DFT results

At the r2SCAN level, an O atom (bonded to 3 Ga; 3.19 Å from the defect) at an O vacancy with two H 4.0 and 5.8 Å away (charge +2; as one H on metal and a hydroxyl; the missing O was bonded to 3 Ga; the metals nearest to the vacant site are Ga at 2.1 Å, Ga at 2.2 Å, Ga at 2.6 Å, Ga at 2.8 Å and Ga at 3.0 Å) in amorphous indium gallium oxide with an atomic In:Ga ratio of 1:5 (remark: such values missed their lab check; a learned potential made the glass; includes a lasting rearrangement of the glass) shows a quadrupole coupling C_Q of ¹⁷O of 6.46 MHz and a field-gradient asymmetry η of 0.11. At the LAK on r2SCAN geometries level, an O atom (bonded to 2 In and 1 Zn at 2.04 to 2.12 Å) in amorphous indium zinc oxide with an atomic In:Zn ratio of 2:1 (melt-quench model no. 4, without defects) (remark: such values missed their lab check; a learned potential made the glass; the sign means little, as η is near 1) shows a quadrupole coupling C_Q of ¹⁷O of 4.57 MHz. According to LAK on r2SCAN geometries, an O atom (bonded to 2 Ga and 1 Zn; 2.41 Å from the defect) at an O vacancy (charge 0; the missing O was bonded to 2 Ga and 1 Zn; nearest metals Ga at 1.4 Å, Ga at 1.6 Å, Zn at 2.3 Å, Ga at 2.8 Å and Ga at 3.2 Å) in amorphous gallium zinc oxide with an atomic Ga:Zn ratio of 5:1 (remark: such values missed their lab check; a learned potential made the glass) has a quadrupole coupling C_Q of ¹⁷O of 5.62 MHz. According to LAK on r2SCAN geometries, an O atom (bonded to 1 In, 2 Ga and 1 Zn; 2.92 Å from the defect) at an O vacancy (charge +2; the missing O was bonded to 3 Ga; nearest metals Ga at 1.6 Å, Ga at 2.1 Å, Ga at 2.7 Å, Ga at 2.7 Å and In at 3.2 Å) in a-InGaZnO<sub>4</sub> (cooling rate 3 K/ps) (remark: such values missed their lab check; a learned potential made the glass; includes a lasting rearrangement of the glass) has a quadrupole coupling C_Q of ¹⁷O of -2.30 MHz. At the r2SCAN level, an O atom (bonded to 3 In and 1 Ga; 2.85 Å from the defect) at interstitial H (charge +1; as a hydroxyl; nearest metals Ga at 2.4 Å, In at 2.6 Å, In at 2.6 Å, In at 2.7 Å and In at 2.9 Å) in amorphous indium gallium oxide with an atomic In:Ga ratio of 1:1 (remark: such values missed their lab check; a learned potential made the glass) shows a quadrupole coupling C_Q of ¹⁷O of 2.79 MHz and a field-gradient asymmetry η of 0.33. According to r2SCAN, an O atom (bonded to 1 In and 3 Ga; to 1 In and 2 Ga without the defect; 3.28 Å from the defect) at an O vacancy holding two H (charge +2; as one H on metal and a hydroxyl; the missing O was bonded to 2 In and 1 Ga; nearest metals Ga at 1.9 Å, In at 2.3 Å, In at 2.4 Å, In at 3.4 Å and Ga at 3.5 Å) in amorphous In-Ga oxide (In:Ga = 1:2) (remark: such values missed their lab check; a learned potential made the glass; includes a lasting rearrangement of the glass) has a quadrupole coupling C_Q of ¹⁷O of 4.16 MHz and a field-gradient asymmetry η of 0.37. At the r2SCAN level, an O atom (bonded to 1 In and 2 Ga; 2.33 Å from the defect) at an O vacancy with one H 2.9 Å away (charge -1; as H on metal; the missing O was bonded to 1 In and 2 Ga; the metals nearest to the vacant site are Ga at 1.4 Å, Ga at 1.6 Å, In at 2.2 Å, Ga at 2.8 Å and Ga at 3.5 Å) in amorphous InGaZnO_x (In/Ga/Zn molar ratio 2/3/1) (remark: such values missed their lab check; a learned potential made the glass; metals trap two of the electrons, and in HSE06 such forms are almost never as stable as charge +1) shows a quadrupole coupling C_Q of ¹⁷O of 6.00 MHz and a field-gradient asymmetry η of 0.41. At the HSE06 on r2SCAN geometries level, an O atom (bonded to 2 In and 1 Ga; 2.53 Å from the defect) at interstitial H (charge -1; as a hydroxyl; nearest metals In at 2.6 Å, In at 2.6 Å, In at 2.8 Å, In at 2.9 Å and In at 3.3 Å) in amorphous In-Ga oxide (In:Ga = 2:1) (remark: such values missed their lab check; a learned potential made the glass; metals trap two of the electrons, and in HSE06 such forms are almost never as stable as charge +1) shows a quadrupole coupling C_Q of ¹⁷O of 4.50 MHz. At the HSE06 on r2SCAN geometries level, an O atom (bonded to 2 In and 2 Ga; 2.61 Å from the defect) at interstitial H (charge -1; as H on metal; nearest metals In at 1.8 Å, Ga at 2.5 Å, Zn at 2.7 Å, In at 3.0 Å and Ga at 3.1 Å) in amorphous InGaZnO_x (In/Ga/Zn molar ratio 3/2/1) (remark: such values missed their lab check; a learned potential made the glass; usually not the lowest form at this charge; the sign means little, as η is near 1) shows a quadrupole coupling C_Q of ¹⁷O of 2.69 MHz. At the LAK on r2SCAN geometries level, an O atom (bonded to 3 Ga; to 3 Ga and 1 Zn without the defect; 2.96 Å from the defect) at interstitial H (charge +1; as a hydroxyl; nearest metals Ga at 2.3 Å, Ga at 2.4 Å, Ga at 2.6 Å, Ga at 3.3 Å and Ga at 3.3 Å) in amorphous gallium zinc oxide with an atomic Ga:Zn ratio of 2:1 (remark: such values missed their lab check; a learned potential made the glass) shows a quadrupole coupling C_Q of ¹⁷O of 5.02 MHz. According to r2SCAN with semicore states, an O atom (bonded to 1 Ga and 2 Zn at 1.86 to 1.96 Å) in amorphous gallium zinc oxide with an atomic Ga:Zn ratio of 1:1 (melt-quench model no. 8, without defects) (remark: such values missed their lab check; a learned potential made the glass) has a quadrupole coupling C_Q of ¹⁷O of 5.16 MHz. According to HSE06 on r2SCAN geometries, an O atom (bonded to 3 In and 1 Zn; to 3 In without the defect; 3.10 Å from the defect) at an O vacancy holding one H (charge -1; as H on metal; the missing O was bonded to 4 In; nearest metals In at 2.0 Å, In at 2.2 Å, In at 2.3 Å, In at 2.4 Å and Zn at 3.3 Å) in amorphous indium zinc oxide with an atomic In:Zn ratio of 5:1 (remark: such values missed their lab check; a learned potential made the glass; it may ionize in a larger cell; metals trap two of the electrons, and in HSE06 such forms are almost never as stable as charge +1) has a quadrupole coupling C_Q of ¹⁷O of -0.70 MHz. At the LAK on r2SCAN geometries level, an O atom (bonded to 2 Ga and 1 Zn at 1.82 to 1.95 Å) in amorphous gallium zinc oxide with an atomic Ga:Zn ratio of 1:2 (melt-quench model no. 3, without defects) (remark: such values missed their lab check; a learned potential made the glass) shows a quadrupole coupling C_Q of ¹⁷O of 4.35 MHz. According to HSE06 on r2SCAN geometries, an O atom (bonded to 3 Ga; 3.13 Å from the defect) at interstitial H (charge -1; as a hydroxyl; nearest metals Zn at 2.7 Å, In at 2.7 Å, In at 3.1 Å, Zn at 3.2 Å and Ga at 3.3 Å) in amorphous InGaZnO_x (In/Ga/Zn molar ratio 1/4/1) (remark: such values missed their lab check; a learned potential made the glass; metals trap two of the electrons, and in HSE06 such forms are almost never as stable as charge +1) has a quadrupole coupling C_Q of ¹⁷O of 5.72 MHz. According to HSE06 on r2SCAN geometries, an O atom (bonded to 2 Ga and 1 Zn; 3.03 Å from the defect) at an O vacancy holding two H (charge +2; as one H on metal and a hydroxyl; the missing O was bonded to 1 Ga and 3 Zn; nearest metals Ga at 1.8 Å, Zn at 1.9 Å, Zn at 2.5 Å, Ga at 3.2 Å and Zn at 3.2 Å) in amorphous Ga-Zn oxide (Ga:Zn = 1:5) (remark: such values missed their lab check; a learned potential made the glass) has a quadrupole coupling C_Q of ¹⁷O of 4.60 MHz. At the r2SCAN with semicore states level, an O atom (bonded to 3 Ga at 1.86 to 1.92 Å) (the lower in coupling of 2 such) in amorphous Ga2O3 (defect-free, quenched sample 6) (remark: such values missed their lab check; a learned potential made the glass) shows a quadrupole coupling C_Q of ¹⁷O of 5.74 MHz.